First-principles data

Compound  Symmetry  System  Theory  Energy relative to the unstrained cell [meV/atom]  Mean in-plane stress, positive in tension [GPa]
PdS2O5  C2/c  (010)-plane biaxial strain: +1.2%  r²SCAN+rVV10  0.088  0.268